Simulation summary

| Formula | Case | Theory | Remark | Result |
|---|---|---|---|---|
| amorphous indium-zinc oxide (2:1 In:Zn) | O atom (neighbours Zn at 1.98 Å (which has 3 O), Zn at 2.09 Å (5 O), In at 2.20 Å (6 O), In at 2.23 Å (5 O); 2.45 Å from the defect) at an O vacancy (charge 0; the missing O was bonded to 3 In and 1 Zn; nearest metals In at 1.7 Å, Zn at 1.8 Å, In at 2.2 Å, In at 3.0 Å and In at 3.3 Å), convolved with a 1 eV broadening function, energies calibrated on the observed peak of ZnO | LAK with a full core hole on r2SCAN geometries | not checked against measurements; a learned potential made the glass; it may ionize in a larger cell | oxygen K-edge photoabsorption cross section at peak 1 of 3 0.77 Mb; σ$_{peak}$ (O K-edge, 2nd of 3 peaks) 0.83 Mb; oxygen K-edge X-ray absorption cross section at peak 3 of 3 0.81 Mb |
| amorphous indium-gallium oxide (2:1 In:Ga) | O atom (neighbours Ga at 1.97 Å (which has 4 O), In at 2.17 Å (5 O), In at 2.22 Å (6 O), In at 2.24 Å (5 O); 2.65 Å from the defect) at an O vacancy (charge 0; the missing O was bonded to 4 In; nearest metals In at 1.8 Å, In at 1.9 Å, In at 2.4 Å, In at 2.5 Å and Ga at 3.5 Å), convolved with a 1 eV broadening function, energies calibrated on the observed peak of ZnO | r2SCAN with half a core hole | not checked against measurements; a learned potential made the glass | oxygen K-edge photoabsorption cross section at peak 1 of 3 1.45 Mb; σ$_{peak}$ (O K-edge, 2nd of 3 peaks) 0.84 Mb; oxygen K-edge X-ray absorption cross section at peak 3 of 3 0.44 Mb |
| amorphous multicomponent oxide with In, Ga and Zn cations in a mole ratio of 1:2:1 | O atom (neighbours Ga at 1.82 Å (which has 4 O), Zn at 2.03 Å (4 O), In at 2.11 Å (6 O)), quenched sample no. 8, free of defects, convolved with a 1 eV broadening function, energies calibrated on the observed peak of ZnO | LAK with a full core hole on r2SCAN geometries | not checked against measurements; a learned potential made the glass | oxygen K-edge photoabsorption cross section at peak 1 of 3 0.97 Mb; σ$_{peak}$ (O K-edge, 2nd of 3 peaks) 0.93 Mb; oxygen K-edge X-ray absorption cross section at peak 3 of 3 0.41 Mb |
| amorphous gallium-zinc oxide (2:1 Ga:Zn) | O atom (neighbours Ga at 1.85 Å (which has 4 O), Ga at 1.87 Å (4 O), Ga at 1.97 Å (5 O)) (the higher in binding energy of 2 such), quenched sample no. 3, free of defects, convolved with a 1 eV broadening function, energies calibrated on the observed peak of ZnO | LAK with a full core hole on r2SCAN geometries | not checked against measurements; a learned potential made the glass | oxygen K-edge photoabsorption cross section at peak 1 of 2 1.34 Mb; σ$_{peak}$ (O K-edge, 2nd of 2 peaks) 0.98 Mb |
| amorphous multicomponent oxide with In, Ga and Zn cations in a mole ratio of 1:4:1 | O atom (neighbours Ga at 1.84 Å (which has 4 O), Zn at 2.04 Å (5 O), Ga at 2.18 Å (5 O), In at 2.27 Å (6 O)), quenched sample no. 5, free of defects, convolved with a 1 eV broadening function, energies calibrated on the observed peak of ZnO | r2SCAN with a full core hole | not checked against measurements; a learned potential made the glass | oxygen K-edge photoabsorption cross section at peak 1 of 2 1.08 Mb; σ$_{peak}$ (O K-edge, 2nd of 2 peaks) 1.03 Mb |
| amorphous indium-zinc oxide (5:1 In:Zn) | O atom (neighbours In at 2.19 Å (which has 5 O), In at 2.21 Å (5 O), In at 2.23 Å (6 O), In at 2.34 Å (5 O)), quenched sample no. 4, free of defects, convolved with a 1 eV broadening function, energies calibrated on the observed peak of ZnO | r2SCAN with half a core hole | not checked against measurements; a learned potential made the glass | oxygen K-edge photoabsorption cross section at peak 1 of 3 1.20 Mb; σ$_{peak}$ (O K-edge, 2nd of 3 peaks) 1.00 Mb; oxygen K-edge X-ray absorption cross section at peak 3 of 3 0.70 Mb |
| amorphous multicomponent oxide with In, Ga and Zn cations in a mole ratio of 2:1:1 | O atom (neighbours In at 2.09 Å (which has 5 O), In at 2.13 Å (4 O), In at 2.29 Å (6 O), In at 2.30 Å (6 O); 2.55 Å from the defect) at an O vacancy (charge +2; the missing O was bonded to 3 In; nearest metals In at 2.2 Å, In at 2.5 Å, Ga at 2.7 Å, Zn at 2.7 Å and Zn at 2.8 Å), convolved with a 1 eV broadening function, energies calibrated on the observed peak of ZnO | r2SCAN with half a core hole | not checked against measurements; a learned potential made the glass; includes a lasting rearrangement of the glass | oxygen K-edge photoabsorption cross section at peak 1 of 2 1.10 Mb; σ$_{peak}$ (O K-edge, 2nd of 2 peaks) 0.85 Mb |
| amorphous multicomponent oxide with In, Ga and Zn cations in a mole ratio of 5:1:3 | mean spectrum of 48 random O atoms, without defects, with a broadening of 1 eV, energy calibration based on the measured peak position of ZnO | r2SCAN with a full core hole | not checked against measurements; a learned potential made the glass | oxygen K-edge photoabsorption cross section at peak 1 of 2 0.89 Mb; σ$_{peak}$ (O K-edge, 2nd of 2 peaks) 0.75 Mb |